According to HSE06, W incorporated on the Zr sublattice in HZO (Cmmm) has a distance from the W atom to its nearest neighbour, O (charge +2) of 1.91 Å, a displacement of the W atom from the lattice site (charge +2) of 0.01 Å, a distance from the W atom to its nearest neighbour, O (charge +1) of 1.93 Å, a displacement of the W atom from the lattice site (charge +1) of 0.00 Å, a distance from the W atom to its nearest neighbour, O (charge 0) of 2.03 Å and a displacement of the W atom from the lattice site (charge 0) of 0.00 Å.